First-principles data

Formula, Symmetry, System, Method, Remark, Result
germanium, Fd3̄m, "slip by 1/6[112̄] on the (111) plane, glide set, free-hole concentration of 2×10²⁰ cm⁻³", DFT-r2SCAN, not checked against measurements, "unstable stacking-fault energy, relaxed only along the normal 1622 mJ/m²; fraction of the full slip at which the generalized stacking fault energy peaks, relaxed only along the normal 0.5; peak restoring shear stress from the GSFE curve, normal-only relaxation 22.44 GPa; γ-surface energy at the full slip vector, atoms relaxed only perpendicular to the slip plane 75.2 mJ/m²"
zirconium, P6₃/mmc, slip by 1/3[1̄1̄23] on the (112̄2) plane, RPBE on r2SCAN geometries, not checked against measurements, "unstable stacking-fault energy, relaxed only along the normal 960 mJ/m²"
indium phosphide, F4̄3m, "slip by 1/2[11̄0] on the (111) plane, shuffle plane, 3% tension along the slip-plane normal, work done against that constant stress included", PBEsol on r2SCAN geometries, not checked against measurements, "unstable stacking-fault energy, relaxed only along the normal 914 mJ/m²"
SiC, P63mc, "slip by 1/3[2-1-10] on (0001), 4H polytype, in the shuffle set, under 2% tensile biaxial strain in the plane", HSE06 on r2SCAN geometries, not checked against measurements, "unstable stacking-fault energy, relaxed only along the normal 4407 mJ/m²"
Ru, P63/mmc, "slip by 1/3[-12-10] on (10-10), under 2% compressive biaxial strain in the plane", RPBE on r2SCAN geometries, not checked against measurements, "γ_usf, relaxed parallel as well as perpendicular to the slip plane 958 mJ/m²"
zirconium nitride, Fm3̄m, "slip by 1/2[11̄0] on the (110) plane, in-plane biaxial strain of −2% (negative = compressive)", PBEsol on r2SCAN geometries, not checked against measurements, "unstable stacking-fault energy, relaxed only along the normal 1624 mJ/m²"
AlAs, F-43m, "slip by 1/6[11-2] on (111), in the glide set, under 3% compressive strain along the plane's normal, counting the work against that constant stress", DFT-r2SCAN, not checked against measurements, "unstable stacking-fault energy, relaxed only along the normal 1463 mJ/m²; fraction of the full slip at which the generalized stacking fault energy peaks, relaxed only along the normal 0.5; peak restoring shear stress from the GSFE curve, normal-only relaxation 20.50 GPa; γ-surface energy at the full slip vector, atoms relaxed only perpendicular to the slip plane 40.2 mJ/m²"
scandium trialuminide, Pm3̄m, "slip by 1/6[112̄] on the (111) plane, interplanar spacing at the slip plane 2.38 Å, 2% biaxial compressive strain in the slip plane", RPBE on r2SCAN geometries, not checked against measurements, "unstable stacking-fault energy, relaxed only along the normal 500 mJ/m²; γ-surface energy at the full slip vector, atoms relaxed only perpendicular to the slip plane 449 mJ/m²"
AlTi₂N, P6₃/mmc, "slip by 1/3[21̄1̄0] on the (011̄0) plane, d = 0.86 Å between the atomic planes on either side of the cut", PBEsol on r2SCAN geometries, not checked against measurements, "unstable stacking-fault energy, relaxed only along the normal 3100 mJ/m²"
silicon, Fd3̄m, "slip by 1/2[11̄0] on the (111) plane, shuffle-type slip plane", PBEsol on r2SCAN geometries, not checked against measurements, "γ_usf, relaxed parallel as well as perpendicular to the slip plane 1405 mJ/m²"
titanium aluminide, P4/mmm, slip by 1/2[11̄0] on the (111) plane, PBEsol on r2SCAN geometries, not checked against measurements, "unstable stacking-fault energy, relaxed only along the normal 921 mJ/m²"
rhenium, P6₃/mmc, "slip by 1/3[11̄00] on the (0001) plane, ε_zz = +3% (z ∥ plane normal), enthalpy at the corresponding fixed σ_zz", PBEsol on r2SCAN geometries, "not checked against measurements; the crystal is soft or unstable, so it depends on the cell's height", "unstable stacking-fault energy, relaxed only along the normal 629 mJ/m²; γ-surface energy at the full slip vector, atoms relaxed only perpendicular to the slip plane 197 mJ/m²"